DFT results

Compound	Case	Functional	Remark	O 1s XPS binding energy shift (initial-state approximation) referenced to the mean of all O sites in the defect-free film [eV]	O 1s binding energy shift in the initial-state approximation, relative to the same atom without the defect [eV]
a-InGaZnO4 at a low density of 4.75 g/cm³	O atom (of a hydroxyl; neighbours Ga at 1.94 Å (which has 4 O), Zn at 2.19 Å (4 O), Zn at 2.21 Å (4 O); H at 0.989 Å; 0.99 Å from the defect) at interstitial H (charge +1; as a hydroxyl; nearest metals Ga at 2.4 Å, Ga at 2.6 Å, Zn at 2.7 Å, Zn at 2.9 Å and In at 3.2 Å)	DFT-r2SCAN	not checked against measurements; a learned potential made the glass; without the cell's charged background, about 0.2 eV higher per unit of positive charge; with the core hole its sign may differ	1.18	1.69